In2PAs [I-42d] was studied in HSE06, where its calculated band gap equals 0.93 eV. AlBP2 [P-4m2] was studied in PBEsol, where its directionally averaged lattice thermal conductivity κ_L at 300 K equals 89.21 W/(m K), its basal-plane (⊥ c) lattice thermal conductivity at T = 300 K equals 96.96 W/(m K), its c-axis lattice thermal conductivity at 300 K equals 73.71 W/(m K) and its lattice thermal conductivity (κ_xx + κ_yy + κ_zz)/3 at 300 K with one isotope per element equals 90.47 W/(m K).